Simulation summary

titanium iron cobalt silicide (Ti<sub>2</sub>FeCo<sub>3</sub>Si<sub>2</sub>) (space group Pn-3m) by r2SCAN => total magnetic moment per atom 0.4 μB/atom
Fe3Ir2 (space group C2/m) by r2SCAN => total magnetic moment per atom 0.0 μB/atom
Tm2ZrNi2 (space group C2/m) by r2SCAN (remark: 4f moments left out) => total magnetic moment per atom 0.1 μB/atom
pseudobrookite magnesium dititanate by HSE06 => total magnetic moment per atom 0.0 μB/atom
KAl(CN<sub>2</sub>)<sub>2</sub> (space group I-42d) by r2SCAN+rVV10 => total magnetic moment per atom 0.0 μB/atom
La<sub>2</sub>Sn<sub>3</sub>Bi<sub>5</sub> intermetallic (space group Cmmm) by r2SCAN => total magnetic moment per atom 0.0 μB/atom
Ni5Si3 (space group C2/c) by r2SCAN => total magnetic moment per atom 0.0 μB/atom
magnesium telluromolybdate (MgMoTeO<sub>6</sub>) (space group P2<sub>1</sub>2<sub>1</sub>2) by r2SCAN+rVV10 => total magnetic moment per atom 0.0 μB/atom
bismuth aluminum tungsten oxide (BiAlWO<sub>6</sub>) (space group P2<sub>1</sub>/c) by r2SCAN => total magnetic moment per atom 0.0 μB/atom
NaAuIn<sub>3</sub>Pb intermetallic (space group Pmma) by r2SCAN => total magnetic moment per atom 0.0 μB/atom
hafnium niobium germanide (Hf<sub>7</sub>Nb<sub>42</sub>Ge<sub>23</sub>) (space group Pm) by r2SCAN => total magnetic moment per atom 0.0 μB/atom
Sb<sub>2</sub>TeSe<sub>2</sub> (space group R3m) by r2SCAN+rVV10 => total magnetic moment per atom 0.0 μB/atom
niobium nitride (Nb<sub>2</sub>N<sub>3</sub>) (space group Fddd) by r2SCAN => total magnetic moment per atom 0.0 μB/atom
LiBeAl3Si33C36 (space group Cm) by r2SCANh => total magnetic moment per atom 0.0 μB/atom
V2Re (space group I4/mmm) by LDA => total magnetic moment per atom 0.0 μB/atom
ordered Cs<sub>0.5</sub>Na<sub>0.5</sub>CaReO<sub>5</sub> (space group P2<sub>1</sub>/m) by r2SCAN => total magnetic moment per atom 0.0 μB/atom